optB88-vdW//r²SCAN+rVV10 run on bare (110) face of molybdenum, inhibitor layer of octylphosphonic acid (bound by OctPO3H2 → PC8H18O3* + ½ H2), simulation cell cross-section 1.54 nm² (remark: r2SCAN+rVV10 missed its lab check on layers' densities and losses; its electronic state is in doubt) finished: differential reaction energy per molecule between coverages of 5.9 and 6.5 nm⁻² = 6.99 eV
r²SCAN+rVV10 on rev-vdW-DF2 geometries run on adsorbate-free AlN(10-10), ordered monolayer of the thiol C18H38S (R-SH → RS* + H*, R = octadecyl, H* on a surface anion) (remark: not checked against measurements; a small difference, which magnifies errors) finished: reaction energy ΔE_r per molecule inserted into the monolayer (from 2.59 to 3.24 molecules/nm², negative if downhill) = -4.1 eV, reaction energy ΔE_r per molecule inserted into the monolayer (from 3.24 to 4.32 molecules/nm², negative if downhill) = -4.7 eV